Calculated properties

Crystal	Symmetry	Theory	Result
Zr6Rh5Au	Immm	DFT (r2SCAN)	wavelength of the dip in reflectivity 490 nm; reflectance at the dip 33 %
NbAl12	Im-3	DFT (r2SCAN)	plasma energy ħω_p 3.58 eV; Fermi velocity v_F (rms) 3.93 ×10⁵ m/s; ρ_0λ product 16.9 ×10⁻¹⁶ Ω m²